Calculated properties

InGaZnO₄ in the amorphous state, O atom (bonded to 1 In, 2 Ga and 1 Zn; 2.58 Å from the defect) at an O vacancy holding two H (charge +2; as one H on metal and a hydroxyl; the missing O was bonded to 2 In and 1 Ga; nearest metals Ga at 1.8 Å, In at 2.1 Å, In at 3.0 Å, Ga at 3.7 Å and Ga at 3.7 Å) by r2SCAN (remark: not checked against measurements; a learned potential made the glass; without the cell's charged background, about 0.2 eV higher per unit of positive charge; with the core hole its sign may differ) => initial-state O 1s binding-energy shift (relative to its element's mean in the defect-free film) 0.75 eV, initial-state O 1s binding-energy shift (relative to the same atom without the defect) 0.20 eV